NbNiGe (space group Pnma); PBE; lattice constant a: 6.331 Å; lattice constant b: 3.785 Å; lattice constant c: 7.240 Å